Simulation summary

Crystal & Space group & Theory & O$_2$ mass uptake (step 1) [%] \\
\hline
As$_2$PoTe$_2$ & P2$_1$/c & r²SCAN+rVV10 & 7.8 \\